We ran r2SCAN on an O atom (bonded to 3 In and 1 Zn; 3.98 Å from the defect) at interstitial H (charge +1; as a hydroxyl; nearest metals Ga at 2.5 Å, Ga at 2.6 Å, In at 2.6 Å, Ga at 2.9 Å and Zn at 3.1 Å) in am-InGaZnO4 (remark: such values missed their lab check; a learned potential made the glass) and found that its nuclear quadrupole coupling constant C_Q of ¹⁷O is -2.04 MHz and its EFG asymmetry parameter η is 0.37.
When an O atom (bonded to 4 In at 2.12 to 2.30 Å) (the higher in coupling of 2 such) in amorphous In-Ga-Zn-O (In:Ga:Zn = 10:1:1) (non-defective cell, melt-quench realization 4) is calculated with r²SCAN with semicore states (remark: such values missed their lab check; a learned potential made the glass; the sign means little, as η is near 1), the nuclear quadrupole coupling constant C_Q of ¹⁷O is 2.41 MHz.